Simulation summary

orthorhombic SrTa3O4 (Ama2)
functional: r2SCAN meta-GGA
volume per atom: 14.1 Å3/atom

rhombohedral La2Cr2B3 (R-3m)
functional: r2SCAN meta-GGA
formation enthalpy: -0.21 eV atom⁻¹

Cu2SO4 (Fddd)
functional: r²SCAN+rVV10
calculated band gap: 1.56 eV

orthorhombic CoPd5Ge3 (Amm2), nonmagnetic calculation
functional: r2SCAN meta-GGA
formation enthalpy: -0.32 eV atom⁻¹

BaMg3O4 (Pm)
functional: the learned potential PET-MAD, at its own relaxed structure and not DFT's
MLIP-relaxed volume: 16.11 Å3/atom
formation energy ΔEf with structures relaxed and evaluated by a machine-learned interatomic potential: -2.737 eV atom⁻¹
machine-learned force field energy above the hull of competing phases at MLFF-optimised geometries: 200 meV per atom

tetragonal ordered In0.5Ga0.5O (I4mm)
functional: r2SCAN meta-GGA
total magnetic moment per atom: 0.00 μB per atom

Sm6Fe2Ga (Immm), (010) surface
functional: r2SCAN meta-GGA
surface energy σ: 1.06 J m⁻²

MgB12H10 (Imma)
functional: HSE06 hybrid DFT
calculated direct band gap: 5.35 eV

Mg2CoSe3 (Cmc21)
functional: r2SCAN meta-GGA
total magnetic moment per atom: 0.00 μB per atom

Mn4Pd (I4/m), (001) surface
functional: r2SCAN meta-GGA
surface energy σ: 1.72 J m⁻²

double perovskite Nd2ZnIrO6
functional: r2SCAN meta-GGA
bulk elastic modulus: 182 GPa

hexagonal Zr18Nb5Mo3Co2 (P-6m2)
functional: r2SCAN meta-GGA
calculated band gap: 0.00 eV

tetragonal Li4AgNiO3 (P4/mmm)
functional: r2SCAN meta-GGA
bulk elastic modulus: 83 GPa

AlTaSiO6 (I41md)
functional: HSE06 hybrid DFT
total magnetic moment per atom: 0.00 μB per atom

monoclinic ScC3N5 (P21/c)
functional: r²SCAN+rVV10
ρ: 2.93 g/cc
decomposition energy ΔEd (compound minus competing phases): 42 meV per atom
E_coh: 6.22 eV atom⁻¹

orthorhombic Nb5Pd (Cmmm)
functional: r2SCAN meta-GGA
ρ: 9.07 g/cc
decomposition energy ΔEd (compound minus competing phases): 35 meV per atom
E_coh: 6.14 eV atom⁻¹
N(EF): 0.79 per eV per atom